Computed values

* monoclinic ZrO2 (P21/c), Mg on Zr's site next to a vacancy of O, charge 0, on the O site with 3 Zr at 2.05 to 2.16 Å, atom: Mg with 6 O at 2.03 to 2.28 Å, part of the defect: r2SCAN ΔSCF (remark: such values missed their lab check, which had only other elements; the frozen core may make Mg's shifts 10 to 20% too large) Mg 2p XPS chemical shift vs. Mg on the Zr site (q = -2) 0.39 eV, Mg 2p initial-state CLS vs. Mg_Zr (q = -2) 0.42 eV, core-hole screening contribution to the Mg 2p binding-energy shift with respect to substitutional Mg_Zr with charge -2 -0.03 eV
* dissociation of adsorbed SiH2 into adsorbed SiH and H on Rh(111): RPBE//rev-vdW-DF2 (remark: not checked against measurements; a bond is so stretched that an adsorbate may be little more than its pieces) energy change of the surface reaction, each species adsorbed on its own -0.61 eV
* HF/m-HfO2(-111) at a coverage of 3.1 HF per nm², starting from the clean surface, removal of one surface atom as H2O(g), 1.31 nm^2 surface supercell: rev-vdW-DF2//r2SCAN+rVV10 (remark: not checked against measurements; a rebuilt layer, which a real surface needn't reach; an upper bound) lowest-energy removal cost among the sites examined, any ligands taken off the surface 1.38 eV
* free pair of neutral rhenium and bismuth atoms, lowest of the calculated electronic states: scalar-relativistic r2SCAN E(HOMO) at a distance of 0.45 Å -3.53 eV, E(HOMO) at a distance of 0.5 Å -2.45 eV, E(HOMO) at a distance of 0.6 Å -4.72 eV, E(HOMO) at a distance of 0.7 Å -4.86 eV, E(HOMO) at a distance of 0.8 Å -4.90 eV, E(HOMO) at a distance of 0.9 Å -5.04 eV
* Sr in place of Hf paired with a vacancy of O at the 180° domain wall on (100) in polar orthorhombic (Pca21) HfO2, with the tetragonal pattern reversed and the polar layers in register, charge 0, defect at (0, 0, 0) and (0.25, -0.25, 0.25) of the non-polar parent's cell, 3-fold O site, one defect per 51 Å² of wall, wall moving with oxygen crossing the cation plane: r2SCAN+rVV10 (remark: not checked against measurements; the wall slides freely from some places; the top may be too high, as the path runs back on itself) overall migration barrier of the domain wall past the defect in the easier direction 1.388 eV, Ea for domain-wall motion past the defect (overall, hard direction) 1.418 eV
* the reaction CH3O* → HCHO* + H* on Al/Sc-terminated Al3Sc(111): RPBE//rev-vdW-DF2 energy barrier for the surface reaction from the adsorbed initial state 1.41 eV
* AlMe3 adsorbed on AlN(0001), with NH2 on three in four of the top Al atoms and NH3 on the rest, coverage 1.00 × 10¹⁴ cm⁻², molecular state: RPBE-D3//r2SCAN+rVV10 (remark: not checked against measurements; the slab has an unscreened polarization field) energy of adsorption from one-half of an isolated hexamethyldialuminum molecule -0.61 eV
* Ge, hydrogen in an interstitial position, Δμi = 0 for all elements, relative to the elemental phases: r2SCAN with HSE06 band edges (remark: an unsure finite-size correction; not checked against measurements) defect formation enthalpy with the Fermi energy at midgap 1.51 eV, most stable charge state with the Fermi level at midgap 1 e